DFT results

Within r²SCAN, half-Heusler NbCoSb is found to have a wavelength at the reflectance minimum of 400 nm and a reflectance at the dip of 48 %.
Cr2SiB2 (Cmmm, #65) was studied in r²SCAN, where its closest B–B contact distance equals 1.73 Å, its d_NN(Si–B) equals 2.12 Å and its d_NN(Cr–B) equals 2.16 Å.
Within r²SCAN, V4Cr2Ga3C3 (C2/c, #15) is found to have a formation enthalpy of -0.42 eV atom⁻¹.
MgZnGa2 (P4/mmm, #123) was studied in r²SCAN, where its real permittivity ε′ at 633 nm equals -39 and its imaginary part of the dielectric function at 633 nm equals 25.
Within r²SCAN, Cu2CoSe4 (C2/m) is found to have a hyperbolic bandwidth of 0.00 eV and a mean ε2 over 800–2500 nm (interband only, no Drude term) of 46.
Ba4Pd3Ge (Pmm2, #25) was studied in r²SCAN, where its wavelength at the reflectance minimum equals 470 nm and its reflectance at the dip equals 40 %.
FeNi2Rh (I4/mmm) was studied in r²SCAN, where its unscreened Drude ħω_p equals 5.61 eV, its lowest bare plasma energy over all polarisations equals 5.56 eV, its LSPR quality factor −ε′/ε″ (λ = 633 nm) equals 0.20, its solar absorptance α_s (opaque) equals 33 %, its visible transmittance T_vis at a film thickness of 10 nm equals 13 % and its hyperbolic bandwidth equals 0.00 eV.
Within r²SCAN+U, BaGaWO5 (C2/c) is found to have an electron DOS effective mass of 3.6 mₑ, an effective density of states at the conduction band edge at 300 K of 1.7e+20 per cm³, a CB1–CB2 separation within the CBM spin channel of 0.03 eV, a hole effective mass m_p* of 3.1 mₑ, a density-of-states mass m_d* for holes of 7.3 mₑ and an effective DOS N_v (T = 300 K) of 5e+20 per cm³.
K2GeTeS2 (C2/m, #12) was studied in r²SCAN with spin–orbit coupling, where its energy separation of the spin-split valence bands equals 0.00 meV, its linear-in-k valence-band spin-splitting parameter equals 0.00 eV Å, its SOC-induced conduction-band spin splitting equals 0.00 meV and its CB spin-splitting coefficient α equals 0.00 eV Å.
Within r²SCAN, La3Au4Al4 (Immm, #71) is found to have a plasma frequency of 4.02 eV, a root-mean-square Fermi velocity of 4.75 ×10⁵ m/s, a ρ_0 × λ of 15.0 ×10⁻¹⁶ Ω m², a ħω_p,min of 3.06 eV, a ħω_p (max) of 4.46 eV and a ρλ along the most favorable axis of 11.8 ×10⁻¹⁶ Ω m².
K6BrF5 (C2/m) was studied in r²SCAN, where its mean atomic volume equals 21.6 Å3/atom.
Within r²SCAN+rVV10, PbEu2S3 (P-3m1) is found to have a solar absorptance α_s (opaque) of 76 %, a visible transmittance T_vis at a film thickness of 10 nm of 70 %, a hyperbolic bandwidth of 0.00 eV and a mean ε2 over 800–2500 nm (interband only, no Drude term) of 4.9.